DFT results

compound & symmetry & functional & remark & top zone-centre optical mode [1/cm] \\
\hline
NbIr & Cmmm & HSE12s & without LO-TO splitting & 236 \\